Computed values

According to rev-vdW-DF2, Ti(N(CH3)2)4 adsorbed on Si-terminated C54-TiSi2(111) precovered with 7.7 CH3 per nm² (in-plane cell area 1.82 nm²) (remark: the surface itself rearranges) has a net atoms-in-molecules (AIM) charge of the adsorbate of 0.00 e, an adsorption-induced work function change of -0.05 eV and a highest harmonic wavenumber of the adsorbate of 3009 cm⁻¹.
According to HSE06 on r2SCAN+rVV10 geometries, a bilayer of GaSe-type Ga2SSe (S-Ga-Ga-Se from the bottom) on GaSe-type Ga2SSe (Se-Ga-Ga-S from the bottom) in AbbA BccB stacking (sites lettered from the bottom, anions in capitals) (remark: not checked against measurements) has a calculated electronic band gap of 2.68 eV.
According to r2SCAN ΔSCF on HSE06 geometries, an O atom (bonded to 4 Hf at 2.11 to 2.36 Å; 2.3 Å from the defect's centre; 5.2 Å into the monoclinic HfO2 from the interface) at an O vacancy (charge +1; spin moment 1 μB; 5.9 Å into the monoclinic HfO2 from the interface) in a stack of monoclinic HfO2(001) on amorphous SiO2 (remark: atoms' shifts narrowly missed their lab check; one small model of the interface; the mean of any spin-split line) has a ΔEB(O 1s) relative to the average inside defect-free monoclinic HfO2 of 0.78 eV.
At the r2SCAN+rVV10 level, the etch reaction SrF2(s) + HI(g) → SrFI(g) + HF(g) of SrF2(s) (space group Fm-3m) shows an overall reaction energy per removed atom of 4.16 eV.
According to r2SCAN on HSE06 geometries, Ru_In in bixbyite In2O3 (space group Ia-3, No. 206) (charge +1, spin 1, on the In site with 6 O at a mean 2.18 Å, about Ci symmetry, nucleus: Ru with 6 O at 1.97 to 2.05 Å, part of the defect and with the most spin) (remark: transition-metal guests' couplings missed their lab check; the orbital term is left out, and may be large) has a one third of the trace of the ¹⁰¹Ru hyperfine tensor of 80.2 MHz and a ¹⁰¹Ru uniaxial hyperfine parameter (A∥ − A_iso)/2 of -16.0 MHz.
At the PBEsol on HSE06 geometries level, the Y_Al–V_O pair in corundum (Al2O3) (charge +1, spin 1/2, about C1 symmetry, nucleus: O with 4 Al at 1.87 to 1.96 Å, 3.29 Å from the atom with the most spin) shows a ¹⁷O Fermi contact term of -30.2 MHz, a uniaxial hyperfine constant b of the oxygen-17 nucleus (A∥ = a + 2b) of -5.88 MHz, a ¹⁷O quadrupolar coupling constant CQ of 2.08 MHz and a net spin within the atom's Voronoi cell of 0.052 electrons.
At the HISS level, a vacancy of Si next to interstitial F in 4H-SiC (space group P63mc) (on the hexagonal site of Si, net spin 1 μB at charge 0 and 2 μB at charge -1) (remark: the spin is unsure; may be a broken-symmetry spin state; other motions may carry the capture; such barriers missed their lab check, and real ones can be far lower) shows an Eb (Marcus), electron capture, q = 0 of 0.41 eV.
According to GGA-PBEsol, perovskite BaZrO3 with 1 C for Zr in 8 formula units (stress-free, space group Cm, pseudocubic axes a ≤ b ≤ c, single domain at 0 K and fixed strain) (remark: not checked against measurements; the cell is polar, so this may be a frozen ferroelectric's response) has an effective dielectric constant along the c axis over a ±1 MV/cm field range of 44.0, an induced polarization at 1 MV/cm in the stiffer direction along the c axis of 3.69 μC cm⁻², a dielectric energy density at 1 MV/cm along the stiffer of the ±c directions of 1.83 J/cm³, an induced polarization at 1 MV/cm in the softer direction along the c axis of 3.92 μC cm⁻² and an energy stored per unit volume at 1 MV/cm with the field along c in the more easily polarised sense of 2.00 J/cm³.
According to optB88-vdW//rev-vdW-DF2, SiH3N(CH3)2 adsorbed on Co/Si-terminated CoSi(100) precovered with 2.6 acac per nm² (1.56 nm² cell, acac: acetylacetonate) (remark: the same calculation in rev-vdW-DF2 missed its lab check on clean surfaces; it may split as it lands; an adsorbed state may be short-lived; the clean surface's cell may differ in width; it binds differently on the clean surface) has an adsorption energy penalty vs. the clean surface (positive = weaker binding) of 1.42 eV.
According to r²SCAN, an added Bi atom in a-Ru80P20 (inserted into the largest voids, then relaxed, average over sites) (remark: a learned potential made the glass) has a Bader charge of Bi at the saddle point of the lowest-barrier hop of 0.48 e, a Bi Bader volume in the transition state for the lowest-barrier migration hop of 18.8 Å³, a Bi magmom at the transition state of the easiest hop of 0 μB and a nearest-neighbor distance of Bi at the saddle point of the lowest-barrier hop of 2.61 Å.
According to HSE06 ΔSCF on r2SCAN+rVV10 geometries, an N atom (bonded to 2 C and Zr; one of 2 alike) of intact adsorbed Zr(NMe2)4 on dehydrated amorphous SiO2 with strained, exposed Si sites and 1.4 free OH/nm² (θ = 0.69 nm⁻²) (remark: not checked against measurements; one small patch, and a learned potential made the glass; the surface is metastable, as it has a lower form) has a ΔEb(N 1s) vs. gas-phase Zr[N(CH3)2]4 (N bonded to 2 C and Zr) of 1.55 eV.
According to r2SCAN+rVV10, the band of the Si-H stretch of SiH bonded to three Si (one mode per cell) at the reacting site before the step Si-H* + SiPh(OMe)3 → Si-SiPh(OMe)2* + MeOH on H/Si(100)-(2×1) at 1 ML coverage (one H on each dimerized Si) (in-plane cell area of 1.2 nm²) (remark: not checked against measurements) has an infrared band strength per cell for out-of-plane polarisation of 18 km/mol.